Formula & Symmetry & Method & Result \\
\hline
C20H19F & P-1, No. 2 & r²SCAN+rVV10 & mean C Bader volume 9.8 Å^3; mean H Bader volume 6.6 Å^3; mean F Bader volume 15.3 Å^3 \\
Pr6Pd13Cd4 & Im-3m, No. 229 & r²SCAN & mean Pr Bader volume 20.7 Å^3; mean Pd Bader volume 20.8 Å^3; mean Cd Bader volume 20.4 Å^3 \\
Na5Sn2 & R-3m, No. 166 & r²SCAN & mean Na Bader volume 11.6 Å^3; mean Sn Bader volume 64.9 Å^3 \\
Ca3Sb4 & Fdd2, No. 43 & r²SCAN+rVV10 & mean Ca Bader volume 15.0 Å^3; mean Sb Bader volume 40.6 Å^3 \\
GaF2 & C2/c, No. 15 & r²SCAN & mean Ga Bader volume 13.7 Å^3; mean F Bader volume 13.2 Å^3 \\
Sr2AgGa2 & C2/m, No. 12 & r²SCAN & mean Sr Bader volume 21.7 Å^3; mean Ag Bader volume 29.0 Å^3; mean Ga Bader volume 32.5 Å^3 \\
KMgCrF6 & P-31c & r²SCAN+U & mean K Bader volume 20.3 Å^3; mean Mg Bader volume 4.5 Å^3; mean Cr Bader volume 7.5 Å^3; mean F Bader volume 15.9 Å^3 \\
BaBiSb & P21/m, No. 11 & r²SCAN+rVV10 & mean Ba Bader volume 28.7 Å^3; mean Bi Bader volume 40.8 Å^3; mean Sb Bader volume 39.4 Å^3 \\
Li4InF7 & F-43m, No. 216 & r²SCAN & mean Li Bader volume 2.9 Å^3; mean In Bader volume 11.2 Å^3; mean F Bader volume 16.9 Å^3 \\
TlNbH2Cl8 & P-1 & r²SCAN+rVV10 & mean Tl Bader volume 30.0 Å^3; mean Nb Bader volume 10.7 Å^3; mean H Bader volume 3.7 Å^3; mean Cl Bader volume 29.7 Å^3 \\
ScAg7Zn5 & Imm2, No. 44 & r²SCAN & mean Sc Bader volume 13.2 Å^3; mean Ag Bader volume 18.9 Å^3; mean Zn Bader volume 13.8 Å^3 \\
SrZrV2O8 & P-3m1, No. 164 & r²SCAN & mean Sr Bader volume 17.8 Å^3; mean Zr Bader volume 10.2 Å^3; mean V Bader volume 7.6 Å^3; mean O Bader volume 17.5 Å^3 \\
BaCo2Ga3Al6 & P6/mmm, No. 191 & r²SCAN & mean Ba Bader volume 26.9 Å^3; mean Co Bader volume 22.1 Å^3; mean Ga Bader volume 18.0 Å^3; mean Al Bader volume 14.5 Å^3 \\
Cs2RbMnF6 & I4/m, No. 87 & r²SCAN+U & mean Cs Bader volume 35.4 Å^3; mean Rb Bader volume 23.3 Å^3; mean Mn Bader volume 7.5 Å^3; mean F Bader volume 15.8 Å^3 \\
Hf2BiSb & P4mm, No. 99 & r²SCAN & mean Hf Bader volume 17.8 Å^3; mean Bi Bader volume 33.0 Å^3; mean Sb Bader volume 32.3 Å^3 \\
MgPt2Au8 & C2/m, No. 12 & r²SCAN & mean Mg Bader volume 5.5 Å^3; mean Pt Bader volume 17.1 Å^3; mean Au Bader volume 18.3 Å^3 \\
perovskite CaPdH3 & Pm-3m, No. 221 & r²SCAN & mean Ca Bader volume 13.1 Å^3; mean Pd Bader volume 19.2 Å^3; mean H Bader volume 6.1 Å^3 \\
Ba8IrAu3 & C222, No. 21 & r²SCAN & mean Ba Bader volume 47.8 Å^3; mean Ir Bader volume 44.1 Å^3; mean Au Bader volume 51.1 Å^3 \\
LaGe3 & R-3m, No. 166 & r²SCAN & mean La Bader volume 21.9 Å^3; mean Ge Bader volume 22.0 Å^3 \\
AcAg4Cd2 & I4/mmm, No. 139 & r²SCAN & mean Ac Bader volume 25.4 Å^3; mean Ag Bader volume 21.6 Å^3; mean Cd Bader volume 19.9 Å^3 \\
K8O3I2 & C2/m, No. 12 & r²SCAN+rVV10 & mean K Bader volume 23.6 Å^3; mean O Bader volume 24.2 Å^3; mean I Bader volume 64.7 Å^3 \\
Sr2Mg3InSn4 & P-4m2 & r²SCAN & mean Sr Bader volume 22.8 Å^3; mean Mg Bader volume 8.1 Å^3; mean In Bader volume 29.9 Å^3; mean Sn Bader volume 46.5 Å^3 \\
C14H40Si6 & P-1 & r²SCAN+rVV10 & mean Si Bader volume 4.8 Å^3; mean C Bader volume 14.7 Å^3; mean H Bader volume 7.5 Å^3 \\
YPt & Cmcm, No. 63 & r²SCAN & mean Y Bader volume 15.1 Å^3; mean Pt Bader volume 29.2 Å^3 \\
In2Ta2NbSe6 & R32, No. 155 & r²SCAN & mean In Bader volume 31.0 Å^3; mean Ta Bader volume 14.6 Å^3; mean Nb Bader volume 14.4 Å^3; mean Se Bader volume 26.9 Å^3 \\
Sc3Ru2Sn & P4/mmm, No. 123 & r²SCAN & mean Sc Bader volume 10.7 Å^3; mean Ru Bader volume 24.4 Å^3; mean Sn Bader volume 28.3 Å^3 \\
NdFe12B6 & R-3m, No. 166 & r²SCAN & mean Nd Bader volume 17.9 Å^3; mean Fe Bader volume 10.7 Å^3; mean B Bader volume 9.3 Å^3 \\
Ba3Ga2Si4 & C2/m, No. 12 & r²SCAN & mean Ba Bader volume 28.3 Å^3; mean Ga Bader volume 23.1 Å^3; mean Si Bader volume 25.9 Å^3 \\
Ba3Ga3Si2 & Cmcm & r²SCAN & mean Ba Bader volume 29.6 Å^3; mean Ga Bader volume 27.4 Å^3; mean Si Bader volume 29.1 Å^3 \\
ScFeCo2C & P4/mmm & r²SCAN & mean Sc Bader volume 9.9 Å^3; mean Fe Bader volume 12.3 Å^3; mean Co Bader volume 12.7 Å^3; mean C Bader volume 8.8 Å^3 \\
C5H7N3O2S & P21/c, No. 14 & r²SCAN+rVV10 & mean C Bader volume 8.7 Å^3; mean H Bader volume 6.0 Å^3; mean O Bader volume 16.6 Å^3; mean N Bader volume 11.2 Å^3; mean S Bader volume 25.0 Å^3 \\
Rb3K2AuBi2 & R-3m, No. 166 & r²SCAN+rVV10 & mean Rb Bader volume 32.5 Å^3; mean K Bader volume 25.0 Å^3; mean Au Bader volume 39.7 Å^3; mean Bi Bader volume 64.1 Å^3 \\